Computed values

At the RPBE level, copper in Fm-3m, cubic ([221] tensile deformation with full transverse and shear relaxation) (remark: the same calculation in r2SCAN missed its lab check) shows a tensile σ_ideal (first true-stress peak) of 5.56 GPa.

According to HSE06 on r2SCAN geometries, ordered Sc-for-Al substitution (1 per 8 Al sites) in aluminum nitride in P63mc, hexagonal (WZ structure, P3m1 Al7ScN8 cell, charge state q = 0, tension ∥ [0001], other σij = 0) (remark: not checked against measurements; earlier instabilities weren't tested) has a theoretical tensile strength (estimated at the strain of the r2SCAN stress peak) of 36.2 GPa.

According to PBEsol, RuAl in Pm-3m (under a constant hydrostatic pressure of 4 GPa, in tension along [111], other stresses relaxed, stress and strain counted from the hydrostatic state) (remark: not checked against measurements; in r2SCAN an instability sets in before the peak) has a tensile σ_ideal (first true-stress peak) of 26.3 GPa and an engineering strain at the peak of the tensile stress–strain curve of 17.5 %.

According to PBEsol, Si in Fd-3m (in tension along [211], other stresses relaxed) (remark: the same calculation in r2SCAN missed its lab check) has a tensile σ_ideal (first true-stress peak) of 20.3 GPa.

At the RPBE level, substitutional Bi at the Σ5(210)[001] symmetric tilt grain boundary in fcc Al (bismuth at an areal density of one atom per 0.18 nm² of interface, tensile loading normal to the interface at 0 K, no transverse strain allowed, 32-site bicrystal with a minimum width of 4.0 Å and interfaces 15 Å apart) (remark: not checked against measurements; usually a few % past an instability) shows a highest normal stress reached in ideal tensile deformation of 4.9 GPa.

According to r2SCAN, Ir in Fm-3m (under a constant hydrostatic pressure of 8 GPa, in tension along [111], other stresses relaxed, stress and strain counted from the hydrostatic state) (remark: not checked against measurements; in r2SCAN an instability sets in before the peak) has a tensile σ_ideal (first true-stress peak) of 56.8 GPa and an engineering strain at the peak of the tensile stress–strain curve of 17.5 %.

At the RPBE level, tantalum nitride in P-6m2, hexagonal (WC-type, [2-1-10] tension under a constant hydrostatic pressure of 4 GPa, other stress components relaxed, stress and strain relative to the hydrostatic state) (remark: not checked against measurements) shows a tensile σ_ideal (first true-stress peak) of 61.3 GPa and an engineering strain at the peak of the tensile stress–strain curve of 25 %.

At the r2SCAN level, molybdenum in Im-3m, cubic (pulled along [111] under a steady isostatic pressure of 8 GPa, otherwise free to deform, stress and strain zeroed after pressurization) (remark: not checked against measurements) shows a tensile σ_ideal (first true-stress peak) of 35.5 GPa and an engineering strain at the peak of the tensile stress–strain curve of 25 %.

At the r2SCAN level, molybdenum disilicide in I4/mmm, tetragonal (C11b structure, uniaxial tension along [111], all other stress components relaxed) (remark: this method missed its lab check; in r2SCAN an instability sets in before the peak) shows a tensile σ_ideal (first true-stress peak) of 40.0 GPa and an ideal strength normalized by Young's modulus of 0.080.

According to PBEsol, calcium fluoride in Fm-3m, cubic (cubic fluorite phase, [100] tensile loading, zero lateral and shear stresses) (remark: the same calculation in r2SCAN missed its lab check; in r2SCAN an instability sets in before the peak) has a tensile σ_ideal (first true-stress peak) of 40.0 GPa.

According to RPBE, niobium in Im-3m, cubic ([100] tensile deformation with full transverse and shear relaxation) (remark: the same calculation in r2SCAN missed its lab check; in r2SCAN an instability sets in before the peak) has a tensile σ_ideal (first true-stress peak) of 16.4 GPa.

According to PBEsol, ruthenium monosilicide in Pm-3m, cubic ([111] tensile deformation with full transverse and shear relaxation) (remark: the same calculation in r2SCAN missed its lab check; in r2SCAN an instability sets in before the peak) has a tensile σ_ideal (first true-stress peak) of 22.0 GPa.

At the PBEsol level, an ordered alloy with Al on 1 of 2 Ga sites in GaN in P63mc (wurtzite structure, neutral GaAlN2 cell of symmetry P3m1, Al fills whole (0001) planes, in tension along [0001], other stresses relaxed) (remark: not checked against measurements; earlier instabilities weren't tested) shows a tensile σ_ideal (first true-stress peak) of 37.1 GPa, an engineering strain at the peak of the tensile stress–strain curve of 15 % and a solute-induced relative change in the host's ideal strength in tension of 10.4 %.

According to HSE06 on r2SCAN geometries, indium antimonide in F-43m, cubic ([110] tensile deformation with full transverse and shear relaxation) (remark: the same calculation in r2SCAN missed its lab check) has a theoretical tensile strength (estimated at the strain of the r2SCAN stress peak) of 7.83 GPa.

According to PBEsol, carbon in Fd-3m, cubic ([110] tensile deformation with full transverse and shear relaxation) (remark: the same calculation in r2SCAN missed its lab check; in r2SCAN an instability sets in before the peak) has a tensile σ_ideal (first true-stress peak) of 120.9 GPa.

According to PBEsol, Al2O3 in R-3c (corundum-type structure, in tension along [0001], other stresses relaxed) (remark: the same calculation in r2SCAN missed its lab check; in r2SCAN an instability sets in before the peak) has a tensile σ_ideal (first true-stress peak) of 63.6 GPa.

According to RPBE, Ta in Im-3m (under a constant hydrostatic pressure of 4 GPa, in tension along [100], other stresses relaxed, stress and strain counted from the hydrostatic state) (remark: not checked against measurements) has a tensile σ_ideal (first true-stress peak) of 13.4 GPa and an engineering strain at the peak of the tensile stress–strain curve of 16.6 %.

At the HSE06 on r2SCAN geometries level, SiC in P63mc (4H polytype, in tension along [10-11], other stresses relaxed) (remark: the same calculation in r2SCAN missed its lab check) shows a theoretical tensile strength (estimated at the strain of the r2SCAN stress peak) of 56.2 GPa.

At the r2SCAN level, the (10-12)[1-210] symmetric tilt grain boundary in hcp Ru (32-site bicrystal supercell, smallest width 2.7 Å, 13 Å between boundaries, stretched along the boundary normal at 0 K with lateral dimensions fixed, 450 eV energy cutoff) (remark: not checked against measurements; usually a few % past an instability) shows a highest normal stress reached in ideal tensile deformation of 37.2 GPa.

At the HSE06 on r2SCAN geometries level, germanium telluride in R3m, rhombohedral (polar rhombohedral structure, in tension along [0001], other stresses relaxed) (remark: the same calculation in r2SCAN missed its lab check; a rough estimate, from a coarse k-mesh; the functionals may not fail in the same way) shows a theoretical tensile strength (estimated at the strain of the r2SCAN stress peak) of 1.50 GPa.

According to RPBE, ordered B-for-Ge substitution (1 per 16 Ge sites) in germanium in Fd-3m, cubic (electrically neutral F-43m cell of Ge15B, tensile test along [111], fully relaxed apart from the imposed strain) (remark: not checked against measurements; earlier instabilities weren't tested) has a tensile σ_ideal (first true-stress peak) of 11.0 GPa, an engineering strain at the peak of the tensile stress–strain curve of 15 % and a solute-induced relative change in the host's ideal strength in tension of 0.9 %.

According to RPBE, the Σ7 (321)[-111] symmetric tilt grain boundary in fcc Au (44-site bicrystal supercell, smallest width 5.1 Å, 12 Å between boundaries, stretched along the boundary normal at 0 K with lateral dimensions fixed, 450 eV energy cutoff) (remark: not checked against measurements; usually a few % past an instability) has a highest normal stress reached in ideal tensile deformation of 7.2 GPa.

According to r2SCAN, tungsten in Im-3m, cubic ([100] tensile deformation with full transverse and shear relaxation) (remark: this method missed its lab check) has a tensile σ_ideal (first true-stress peak) of 32.5 GPa and an ideal strength normalized by Young's modulus of 0.071.

At the PBEsol level, rhodium metal in Fm-3m, cubic (pulled along [100] under a steady isostatic pressure of 4 GPa, otherwise free to deform, stress and strain zeroed after pressurization) (remark: not checked against measurements; in r2SCAN an instability sets in before the peak) shows a tensile σ_ideal (first true-stress peak) of 43.5 GPa and an engineering strain at the peak of the tensile stress–strain curve of 32.5 %.

At the r2SCAN level, nickel monoaluminide in Pm-3m, cubic (pulled along [111] under a steady isostatic pressure of 8 GPa, otherwise free to deform, stress and strain zeroed after pressurization) (remark: not checked against measurements; in r2SCAN an instability sets in before the peak) shows a tensile σ_ideal (first true-stress peak) of 31.1 GPa and an engineering strain at the peak of the tensile stress–strain curve of 25 %.

At the RPBE level, AuAl2 in Fm-3m (fluorite-type structure, in tension along [110], other stresses relaxed) (remark: the same calculation in r2SCAN missed its lab check) shows a tensile σ_ideal (first true-stress peak) of 12.1 GPa.

According to RPBE, gallium arsenide in F-43m, cubic (stretched along [111] with all other stress components relaxed to a constant 2 GPa hydrostatic tension, stress and strain in excess of their hydrostatic values) (remark: not checked against measurements) has a tensile σ_ideal (first true-stress peak) of 7.30 GPa and an engineering strain at the peak of the tensile stress–strain curve of 12.5 %.

According to PBEsol, titanium nitride in Fm-3m, cubic (pulled along [100] under a steady isostatic pressure of 4 GPa, otherwise free to deform, stress and strain zeroed after pressurization) (remark: not checked against measurements; in r2SCAN an instability sets in before the peak) has a tensile σ_ideal (first true-stress peak) of 38.8 GPa and an engineering strain at the peak of the tensile stress–strain curve of 15 %.